| Compound | Symmetry | observed | Method | Direction-averaged hole mass [m₀] |
|---|---|---|---|---|
| CuInTe2 | I-42d | hole mass 0.158 m_e (chalcopyrite, split-off, optical) | r2SCAN, averaged at 300 K | 0.50 |
| PbPo(BO₃)₂ | R3̄ | - | r2SCAN, averaged at 300 K | 0.87 |